Calculations on Ti2TaRuO8 in Immm with PBEsol yield a mean distance from Ta to its 6 nearest neighbours of 1.993 Å.
Calculations on NbTaScYO$_{8}$ in P2 with PBEsol yield a mean distance from Ta to its 6 nearest neighbours of 2.007 Å and a mean distance from Nb to its 6 nearest neighbours of 2.005 Å.
With PBE, we obtain for HfTa5N6 in C2/m a mean distance from Ta to its 6 nearest neighbours of 2.234 Å.
With PBE, we obtain for Nb$_{3}$TaAs$_{3}$P in P1 a mean distance from Ta to its 6 nearest neighbours of 2.611 Å.
Calculations on Ta$_{2}$ScLaO$_{8}$ in Cm with PBEsol yield a mean distance from Ta to its 6 nearest neighbours of 1.988 Å.
Calculations on NbTaAl$_{2}$O$_{8}$ in Immm with PBE yield a mean distance from Ta to its 6 nearest neighbours of 1.989 Å.
Calculations on LaYTa2O8 in P2 with PBEsol yield a mean distance from Ta to its 6 nearest neighbours of 2.021 Å.
Calculations on Nb$_{3}$TaN$_{4}$O$_{4}$ in Cm with PBE yield a mean distance from Ta to its 6 nearest neighbours of 2.083 Å and a mean distance from Nb to its 6 nearest neighbours of 2.069 Å.
Calculations on B-Ta$_{2}$O$_{5}$ with PBEsol yield a mean distance from Ta to its 6 nearest neighbours of 1.999 Å.
Calculations on Ta$_{2}$HfSrO$_{8}$ in Cm with PBEsol yield a mean distance from Ta to its 6 nearest neighbours of 1.989 Å.
With PBE, we obtain for NbMoTaVS8 in Pmmm a mean distance from Ta to its 6 nearest neighbours of 2.450 Å.
With PBEsol, we obtain for Ta$_{2}$CoO$_{6}$ in C2/m a mean distance from Ta to its 6 nearest neighbours of 2.015 Å.
Calculations on VTiTa$_{2}$Se$_{8}$ in C2/m with PBEsol yield a mean distance from Ta to its 6 nearest neighbours of 2.550 Å.
Calculations on TaLa$_{2}$SbO$_{8}$ in Cm with PBEsol yield a mean distance from Ta to its 6 nearest neighbours of 1.984 Å and a mean distance from Sb to its 6 nearest neighbours of 1.986 Å.
With PBEsol, we obtain for W$_{2}$NbTaZr$_{4}$C$_{8}$ in P$\bar{1}$ a mean distance from Ta to its 6 nearest neighbours of 2.220 Å.
Calculations on NbTa$_{3}$O$_{10}$ in Pm with PBEsol yield a mean distance from Ta to its 6 nearest neighbours of 1.991 Å and a mean distance from Nb to its 6 nearest neighbours of 1.996 Å.
Calculations on VNb$_{2}$TaO$_{8}$ in C222 with PBEsol yield a mean distance from Ta to its 6 nearest neighbours of 1.992 Å.
With PBE, we obtain for NbTa$_{2}$TiO$_{8}$ in C2/m a mean distance from Ta to its 6 nearest neighbours of 2.040 Å.